Computed values

Crystal & Space group & Case & Method & Remark & Result \\
\hline
the gas-phase dissociative ionization e⁻ + CHF2Cl → CHFCl + F⁺ + 2 e⁻ & - & - & PBE0-D3(BJ)//ωB97X-D3(BJ) & - & thermochemical threshold energy at 0 K 22.33 eV \\
Al(CH3CH(CH2)CH3)2(CH2CHCH2) adsorbed on Al/Co-terminated CoAl(110) & - & - & detailed balance with unit sticking on optB88-vdW//rev-vdW-DF2 & the same calculation in rev-vdW-DF2 missed its lab check on binding energies; a bond is so stretched that an adsorbate may be little more than its pieces; the program warned about an electronic state; some starts fell apart, so it may be short-lived & log10 of the desorption rate constant in s⁻¹ (200 °C) -13.2; log10 of the desorption rate constant in s⁻¹ (300 °C) -7.5; log10 of the desorption rate constant in s⁻¹ (400 °C) -3.6 \\
MoF5(ads) on H-precovered Mo(110) with an H areal density of 10.7 × 10^14 cm⁻² & - & surface cell area 1.12 nm² & rev-vdW-DF2 & this method missed its lab check on clean surfaces; an adsorbed state may be short-lived; it may split as it lands & change in adsorption energy from the clean surface (positive if weaker) 0.83 eV \\
the gas-phase dissociative ionization e⁻ + MoO(OEt) → MoO⁺ + OEt + 2 e⁻ & - & - & r2SCAN-D4//ωB97X-D3(BJ) & not checked against measurements; a ground state's spin is unsure; a structure keeps a stray imaginary mode & thermochemical threshold energy at 0 K 12.03 eV \\
CH3 on clean NiAl(110) & - & molecularly adsorbed at 1.08 per nm² & rev-vdW-DF2 & the same calculation in r2SCAN+rVV10 missed its lab check & adsorption energy (negative if bound) -1.69 eV \\
gas-phase reaction WOCl4(NCMe) → WOCl4 + MeCN & - & NCMe: acetonitrile & a collision-limit estimate on ωB97M(2)//PBE0-D3(BJ) & not checked against measurements & log10 of an upper bound on the high-pressure rate constant in s⁻¹ (200 °C) 9.2; log10 of an upper bound on the high-pressure rate constant in s⁻¹ (300 °C) 10.5; log10 of an upper bound on the high-pressure rate constant in s⁻¹ (400 °C) 11.5 \\
Mg1 O1 & - & Ag interstitial & HSE06 hybrid DFT & a lower state may be missing; this method missed its lab check on levels & zero phonon line (hole capture at charge 0) 5.65 eV; relaxation energy (hole capture at charge 0) 0.79 eV; mean phonon energy (hole capture at charge 0) 83 meV; classical barrier to nonradiative capture (hole capture at charge 0) 7.51 eV; emission peak if radiative (hole capture at charge 0) 4.86 eV; emission width at 300 K (hole capture at charge 0) 0.63 eV \\
Ag single atom on pristine 1T-phase TiS2 monolayer, free-standing & - & as adsorbed & r2SCAN+rVV10 & - & Bader charge of Ag 0.56 e; Hirshfeld moment of Ag 0.00 μB; net spin moment 0 μB; shortest Ag-S distance 2.53 Å; shortest Ag-Ti distance 3.05 Å \\
O interstitial near the amorphous Al2O3/amorphous InGaZnO4 interface & - & on the a-InGaZnO4 side, 2.3 Å from interface 1, bonds: 2 O at charge +2, 2 Ga and 1 Zn at charge -2, Fermi level at the valence band maximum of a-InGaZnO4, chemical potential from O2 molecules & HSE06 hybrid DFT & one site in one model; the defect moves or rebonds away from this site; not converged with the cell's size; not checked against measurements & formation energy (charge -1) 2.60 eV \\
Ag at the Σ13 (510)[001] symmetric tilt grain boundary in fcc Cu & - & 1 solute atom per 0.98 nm² & r2SCAN meta-GGA & this method missed its lab check & segregation energy from a substitutional site in bulk Cu (negative if bound) (most stable site) -0.89 eV \\
m-ZrO2 (010) slab in vacuum (P21/c, 6 cation layers) & - & 3 H2O adsorbed on each surface per 27 Å² cell & HSE06 on r2SCAN+rVV10 geometries & not checked against measurements; some molecules are loosely bound and turn easily; sensitive to the arrangement of H; the k-mesh can miss a band edge & electron affinity (from the bulk band edge, mean of both faces) 1.31 eV \\
Mo1 P1 & P-6m2, no. 187 & freestanding 1.13 nm (11-20) film, 7 monolayers, 300 K, transport along [1-100] & PBEsol on rescaled r2SCAN geometries & not checked against measurements; functionals differ widely on its moments; very sensitive to the Fermi level & ballistic conductance per width 3.29 G₀/nm; ballistic conductance per cross-sectional area 0.227 ×10¹⁵ S/m²; ratio to the bulk's ballistic conductance per area 0.366; ratio to the bulk's conductivity (at the same constant relaxation time) 0.122 \\
amorphous In-Ga-O with In:Ga = 1:1 & - & Ga atom (neighbours O at 1.82, 1.85, 1.90 and 2.31 Å; H at 1.69 Å; nearest metal Ga at 2.95 Å; 1.69 Å from the defect) at an O vacancy holding one H (charge +1; as H on metal; the missing O was bonded to 3 In and 1 Ga; nearest metals Ga at 1.8 Å, In at 2.3 Å, In at 2.4 Å, Ga at 3.2 Å and In at 3.3 Å) & r2SCAN ΔSCF & not checked against measurements; a learned potential made the glass; without the cell's charged background, about 0.2 eV higher per unit of positive charge & core-level Ga 2p binding-energy shift (relative to its element's mean in the defect-free film) 0.08 eV \\
Ga1 N1 & - & pair made of a missing Ga atom and N-site F, charge 0, spin 1/2, about C1 symmetry, nucleus: Ga with 4 N at 1.92 to 1.96 Å, 1.92 Å from the atom with the most spin & HSE06 hybrid DFT & the isotropic part lacks core polarization & principal ⁶⁹Ga hyperfine value (smallest in size) -97.8 MHz; principal ⁶⁹Ga hyperfine value (middle in size) -100 MHz; principal ⁶⁹Ga hyperfine value (largest in size) -101 MHz \\
underdense amorphous InGaZnO4 of density 4.75 g/cm³ & - & O atom (bonded to 4 Zn; 2.68 Å from the defect) at an O vacancy (charge 0; the missing O was bonded to 2 In and 1 Zn; nearest metals In at 2.1 Å, In at 2.2 Å, Zn at 2.5 Å, Zn at 2.8 Å and Zn at 3.6 Å) & r2SCAN meta-GGA & such values missed their lab check; a learned potential made the glass; the sign means little, as η is near 1 & quadrupole coupling C_Q of ¹⁷O 2.28 MHz; field-gradient asymmetry η 0.95 \\
gas-phase abstraction Ru(dmbd)(CO)3 + CH3 → Ru(CH3C(CH2)C(CH2)CH2)(CO)3 + CH4 & - & dmbd: 2,3-dimethylbutadiene & PBE0-D3(BJ)//ωB97X-D3(BJ) & the same calculation in ωB97M-V missed its lab check on transition metals' reaction enthalpies & reaction enthalpy at 298 K -50.6 kJ/mol \\